Formula; Symmetry; Theory; Remark; Formation energy [eV/atom]
TiCrI6; R3; LAK; doubtful: it includes the strain energy of another functional's geometry; -0.95
Ti4AlC2Bi; P-6m2; r2SCAN; doubtful: it includes the strain energy of another functional's geometry; -0.68